First-principles data

Within GGA-PBEsol, tetragonal ZrHf2W (P4/mmm) is found to have a D_calc of 13.17 g/cm³, a nearest-neighbor distance averaged over all atoms of 2.898 angstrom, a lattice parameter a of 3.328 angstrom, a cell parameter along the c axis of 7.195 angstrom and a mean distance between the hafnium site and the 13 closest atoms of 3.091 angstrom.

Within r²SCAN, monoclinic ordered Ta0.5Nb0.5As (Pc) is found to have a D_calc of 10.07 g/cm³, a nearest-neighbor distance averaged over all atoms of 2.615 angstrom, a lattice parameter a of 4.881 angstrom, a cell parameter along the b axis of 4.881 angstrom, a cell parameter along the c axis of 6.352 angstrom and a ∠(a, c) of the conventional cell of 112.6 degrees.

Ti2Pt2Ni2InAl (P-4m2) was studied in r²SCAN, where its D_calc equals 10.55 g/cm³, its nearest-neighbor distance averaged over all atoms equals 2.622 angstrom, its lattice parameter a equals 4.246 angstrom, its cell parameter along the c axis equals 6.504 angstrom and its mean distance between the nickel site and the 13 closest atoms equals 2.798 angstrom.

Within r²SCAN, VIr3 (Pm-3m) (-1.5% uniaxial strain along [001]) is found to have a D_calc of 18.96 g/cm³, a nearest-neighbor distance averaged over all atoms of 2.680 angstrom, a shortest bond length from Ir to its first coordination sphere of 2.680 angstrom, a maximum distance from Ir to its first-shell neighbors of 2.706 angstrom and an average strain perpendicular to the loading direction of 0.456 %.

Within r²SCAN, cubic Ni3ZnC (Pm-3m) ((001)-plane biaxial strain: +0.8%) is found to have a D_calc of 8.014 g/cm³, a nearest-neighbor distance averaged over all atoms of 2.023 angstrom, a shortest bond length from Zn to its first coordination sphere of 2.642 angstrom, a maximum distance from Zn to its first-shell neighbors of 2.660 angstrom and an out-of-plane strain ε⊥ for the (001) orientation of -0.545 %.

RbCs2NbO4 (I-42m) was studied in GGA-PBEsol, where its D_calc equals 4.090 g/cm³, its nearest-neighbor distance averaged over all atoms equals 2.237 angstrom, its lattice parameter a equals 5.905 angstrom, its cell parameter along the c axis equals 11.84 angstrom and its mean distance between the cesium site and the 4 closest atoms equals 2.872 angstrom.

monoclinic BaAgBiS3 (P2_1/m) was studied in r²SCAN, where its D_calc equals 5.764 g/cm³, its nearest-neighbor distance averaged over all atoms equals 2.763 angstrom, its lattice parameter a equals 8.555 angstrom, its cell parameter along the b axis equals 4.174 angstrom, its cell parameter along the c axis equals 9.200 angstrom and its ∠(a, c) of the conventional cell equals 105.1 degrees.

tetragonal PtAl4 (I4/mmm) was studied in GGA-PBEsol, where its D_calc equals 6.495 g/cm³, its nearest-neighbor distance averaged over all atoms equals 2.730 angstrom, its lattice parameter a equals 2.835 angstrom, its cell parameter along the c axis equals 19.28 angstrom and its mean distance between the platinum site and the 12 closest atoms equals 2.718 angstrom.

ZnCd5Se6 (P31m) was studied in r²SCAN, where its D_calc equals 5.494 g/cm³, its nearest-neighbor distance averaged over all atoms equals 2.571 angstrom, its lattice parameter a equals 7.414 angstrom, its cell parameter along the c axis equals 6.993 angstrom, its mean bond length at the Cd site for 4-fold coordination equals 2.655 angstrom and its mean bond length at the Zn site for 4-fold coordination equals 2.469 angstrom.

orthorhombic Zr4Pd4LiAg3 (Imm2) was studied in r²SCAN, where its D_calc equals 8.716 g/cm³, its nearest-neighbor distance averaged over all atoms equals 2.782 angstrom, its lattice parameter a equals 4.941 angstrom, its cell parameter along the b axis equals 9.877 angstrom, its cell parameter along the c axis equals 8.753 angstrom and its mean bond length at the Ag site for 10-fold coordination equals 2.898 angstrom.

Within HSE, LiTi2IO6 (R3) is found to have a D_calc of 4.859 g/cm³, a nearest-neighbor distance averaged over all atoms of 1.975 angstrom, a lattice parameter a of 5.217 angstrom, a cell parameter along the c axis of 14.16 angstrom and a mean distance between the titanium site and the 6 closest atoms of 2.005 angstrom.

Within r²SCAN, rhombohedral Al7P2As3Sb2 (R3m) is found to have a D_calc of 3.563 g/cm³, a nearest-neighbor distance averaged over all atoms of 2.453 angstrom, a lattice parameter a of 4.071 angstrom, a cell parameter along the c axis of 70.06 angstrom and a mean distance between the aluminum site and the 4 closest atoms of 2.499 angstrom.